Crystal	Symmetry	Case	Method	Computed band gap [eV]
SrInP	Pnma, no. 62	-	DFT-LDA	0.00
Mn3IrSi	P213	-	HSE	0.00
SrBiO2Br(010)	P2_1/m, no. 11	thickness t = 8.5 Å	HSE	4.28
Ti2Ni2Zn3	R-3m, no. 166	-	vdW-DF2	0.00